With r²SCAN, we obtain for an extra La atom in amorphous Ta4N5 (relaxed from the largest voids, mean over sites) (remark: a learned potential made the glass) a net atomic charge of La from Bader analysis, saddle point of the easiest hop of 1.74 e, a VB(La) at the TS of the lowest-Ea hop of 18.9 Å³, a magnetic moment of La at the saddle point of the jump with the lowest migration barrier of 0.0 μB and a distance between La and the closest neighboring atom at the saddle point of the lowest-barrier jump of 2.37 Å.
Calculations on an La atom dissolved interstitially in amorphous W₂N (geometry-optimized from the largest cavities, site average) with r²SCAN (remark: a learned potential made the glass) yield a Bader charge of La at its equilibrium site of 1.68 e, a Bader volume of La at its equilibrium site of 18.4 Å³, a μ(La) at the equilibrium site of 0.0 μB and a dNN of La at its relaxed site of 2.42 Å.